Computed values

Crystal, Symmetry, Theory, εs
BaPtTeO6, P312, r2SCAN, 9
MnAsO4, P21/c, r2SCAN+U and HSE06, 10
GaIn7P8, F-43m, r2SCAN and r2SCAN+rVV10, 12
InAgBa2O4, P4/mmm, r2SCAN, 20
Cu5Li2Si4O14, P-1, r2SCAN and HSE06, 7
AlScMnS4, Imma, r2SCAN and PBEsol+U, 15
double perovskite WCoCa2O6, -, r2SCAN+U and HSE06, 20
low-temperature Ag7PS6 argyrodite, -, r2SCAN, 16